Calculated properties

According to HSE, Ag3As2CsRb2 (R-3m) has a shear modulus (VRH average) of 9.50 GPa, an E_Hill of 24.77 GPa, an elastic modulus C11 of 31.56 GPa, an elastic modulus C12 of 9.34 GPa, an elastic modulus C13 of 17.85 GPa and an elastic modulus C33 of 43.98 GPa. According to HISS, LuMgNO (P4/mmm) has a shear modulus (VRH average) of 139.0 GPa, an E_Hill of 330.9 GPa, an elastic modulus C11 of 351.4 GPa, an elastic modulus C12 of 61.23 GPa, an elastic modulus C13 of 98.00 GPa and an elastic modulus C33 of 393.0 GPa.